Computed values

Me3Al on the unpassivated Cu(111) surface, coverage 1.14 per nm², intact; rev-vdW-DF2; shortest bond length between an Al atom of the adsorbate and an Cu atom of the surface: 2.55 Å